First-principles data

crystal, functional, log10(k_f/s⁻¹) at 200 °C, log10(k_f/s⁻¹) at 300 °C, log10(k_f/s⁻¹) at 400 °C, log₁₀ of the surface reaction probability per collision from the gas phase at 300 °C
SiH3CH3* → CH3* + SiH3* on the Ni/Si-terminated NiSi(010) surface (b < a < c), harmonic transition-state theory on RPBE//rev-vdW-DF2, 1.1, 3.1, 4.5, -12.1